Computed values

With transition-state theory on optB88-vdW//r2SCAN+rVV10, we obtain for the reaction [C4H9S]* + Ru(EtCp)2 → EtCp* + [C4H9S]Ru(EtCp) (Ru(EtCp)2 = bis(ethylcyclopentadienyl)ruthenium) at a full inhibitor layer of butanethiol (bound by BuSH → C4H9S* + ½ H2; 5.7 per nm²), less one molecule per cell, on clean Ru(0001) (supercell area 1.57 nm², p_gas = 10 Pa) (remark: not checked against measurements; an inhibitor lifts off the surface, over an unknown barrier; from a constrained structure, not a true saddle; includes a rearrangement of the surface; its electronic state is in doubt; the top may be a constrained point on the way into the layer; with estimated vibrations) a log10(k/s⁻¹) from the adsorbed state at 250 °C of -12.5.